{"formula": "bare TiN(100)", "case": "reaction [C8H17S]* + Ru(tmm)(CO)3 → [C8H17S]Ru(tmm)(CO)2* + CO (Ru(tmm)(CO)3 = tricarbonyl(trimethylenemethane)ruthenium) at a full inhibitor layer of 1-octanethiol (bound by OctSH → C8H17S* + ½ H2; 5.6 per nm²), 1.78 nm² cell, gas at 10 Pa", "xc": "transition-state theory on rev-vdW-DF2//r2SCAN+rVV10", "remark": "not checked against measurements; a structure isn't fully relaxed; from a constrained structure, not a true saddle; the final products' energy is unknown; with estimated vibrations", "log10 of the net rate per site in s⁻¹, ignoring competing reactions (150 °C)": -141.9, "log10 of the net rate per site in s⁻¹, ignoring competing reactions (250 °C)": -115.2, "log10 of the net rate per site in s⁻¹, ignoring competing reactions (350 °C)": -97.1}
{"formula": "non-crystalline HfO₂ with 6.7 surface OH groups per square nanometer", "case": "reaction [C8H17O3P]* + HfCl4 → Cl* + [C8H17O3P]HfCl3* at a full inhibitor layer of octylphosphonic acid (bound by OctPO3H2 + OH* → PC8H17O3* + H* + H2O; 5.0 per nm²), 1.19 nm² cell", "xc": "r2SCAN+rVV10", "remark": "one patch of a glass that a learned potential made; the reference layer relaxed to a lower form", "Bader charge of the reacting O atom at the transition state [e]": -1.52, "Bader charge of the reacting Cl atom at the transition state [e]": -0.68}
{"formula": "non-crystalline SiO₂ with 4.1 surface OH groups per square nanometer", "case": "reaction [C8H17O3P]H* + HfCl4 → [C8H17O3P]HfCl3* + HCl at a full inhibitor layer of octylphosphonic acid (bound by OctPO3H2 + OH* → PC8H18O3* + H2O; 4.1 per nm²), less one molecule per cell,, 1.45 nm² cell, gas at 10 Pa", "xc": "transition-state theory on HSE06-D3(BJ)//r2SCAN+rVV10", "remark": "not checked against measurements; a higher saddle may lie on the way; from a constrained structure, not a true saddle; one patch of a glass that a learned potential made; the products lie above the transition state; the reference layer relaxed to a lower form; the slab has a lower form; with estimated vibrations", "Arrhenius activation energy of the reaction from the adsorbed state (250 °C) [eV]": 0.43, "log10 of the rate constant of the reaction from the adsorbed state in s⁻¹ (250 °C)": 8.2, "log10 of the reaction probability per collision (250 °C)": -2.2}
{"formula": "ruthenium (0001) surface with an ordered (2×2) oxygen adlayer in hcp hollows at 1/4 monolayer coverage", "case": "reaction [C4H9S]* + MoO2Cl2 → Cl* + [C4H9S]MoO2Cl at a full inhibitor layer of butanethiol (bound by BuSH → C4H9S* + ½ H2; 5.7 per nm²), less one molecule per cell,, 1.76 nm² cell, gas at 10 Pa", "xc": "transition-state theory on optB88-vdW//r2SCAN+rVV10", "remark": "not checked against measurements; the reference layer relaxed to a lower form; with estimated vibrations", "Arrhenius activation energy of desorption of the gaseous product (400 °C) [eV]": 1.51, "log10 of the rate constant of desorption of the gaseous product in s⁻¹ (400 °C)": 7.5}
{"formula": "bare tungsten(110)", "case": "reaction [C4H9S]* + MoO2Br2 → Br* + [C4H9S]MoO2Br* at a full inhibitor layer of butanethiol (bound by BuSH → C4H9S* + ½ H2; 6.1 per nm²), less one molecule per cell,, 1.48 nm² cell", "xc": "optB88-vdW//r2SCAN+rVV10", "remark": "not checked against measurements; the reference layer relaxed to a lower form; the top may be a constrained point on the way into the layer", "transition-state energy (relative to the separated reactants) [eV]": -0.40}